First-principles data

Formula	Space group	Theory	Remark	Result	measured
tantalum selenide (Ta₃Se₂)	I4/mmm	r2SCAN+rVV10	-	density of states within about 0.4 eV of the Fermi level 0.496 states/eV per atom	-
tantalum niobium sulfide (TaNb₅S₆)	P3̄1m	DFT (r2SCAN)	-	density of states within about 0.4 eV of the Fermi level 0.593 states/eV per atom	-
CaY3Pt4Cd2	C2	hybrid DFT (HSE06)	-	density of states within about 0.4 eV of the Fermi level 0.441 states/eV per atom; energy of mixing from Ca2Pt2Cd and Y2Pt2Cd in the Immm structure 0.879 meV/atom	-
NiAs-type AlP	-	vdW-DF3-opt2	-	density of states within about 0.4 eV of the Fermi level 0.206 states/eV per atom	-
SrCdIn	Imm2	HSE12s	-	density of states within about 0.4 eV of the Fermi level 0.366 states/eV per atom	-
MnB2	Cmmm	OFR2	not the ground state	density of states within about 0.4 eV of the Fermi level 0.332 states/eV per atom; spin polarisation near the Fermi level 2.66 %; largest spin moment on one atom 1.850 μB	MnB2 (P6/mmm): ordered moment 2.6 μB (for Mn, 77 K)
ordered MnAl₁.₅In₀.₅	Fmmm	hybrid DFT (HSE06)	-	density of states within about 0.4 eV of the Fermi level 0.385 states/eV per atom; spin polarisation near the Fermi level -11.29 %; largest spin moment on one atom 3.777 μB	-
La₆AsP₃Se₂	C2	HSEsol+SOC	-	density of states within about 0.4 eV of the Fermi level 0.267 states/eV per atom; energy of mixing from La3As2Se and La3P2Se in the Immm structure 1.031 meV/atom	-
TaW₅ intermetallic	P1̄	hybrid DFT (HSE06)	-	density of states within about 0.4 eV of the Fermi level 0.281 states/eV per atom	-
L10 MnPd	-	DFT (r2SCAN)	-	density of states within about 0.4 eV of the Fermi level 0.323 states/eV per atom; largest spin moment on one atom 4.246 μB	MnPd (CuAuI type, P4/mmm): ordered moment 4.4 μB (for Mn, 298 K, neutron diffraction)
hafnium tantalum niobium carbide (HfTaNbC₂)	C2	r2SCAN+SOC	-	density of states within about 0.4 eV of the Fermi level 0.302 states/eV per atom	-
ordered Mo₀.₅W₀.₅C	P1̄	DFT-PBEsol	-	density of states within about 0.4 eV of the Fermi level 0.454 states/eV per atom; highest zone-centre vibration of the computed cell 662.8 cm⁻¹; energy of mixing from WC and MoC in the Cmcm structure -5.419 meV/atom	-